Simulation summary

- NaBa2SrTi2Ta2O12 [R-3m]: G0W0@r²SCAN quasiparticle band narrowing at the Fermi energy (G₀W₀ on top of r²SCAN) 8 %, width of the occupied bands in r²SCAN-based single-shot GW 0.34 eV, quasiparticle residue ZF at the Fermi surface in G₀W₀ starting from r2SCAN 0.56